Computed values

r2SCAN+rVV10 predicts that Br6 Li1 Rb1 Tc1 [P-31c] has a magnetic moment of 0.00 μB/atom. r2SCAN+rVV10 predicts that Ba7 Bi2 In1 O2 [I4/mmm] has a magnetic moment of 0.00 μB/atom. r2SCAN+U predicts that Fr3V3O8 [P-3m1] has a magnetic moment of 0.00 μB/atom. r2SCAN predicts that Ba8Cu8O19 [P1] has a magnetic moment of 0.06 μB/atom.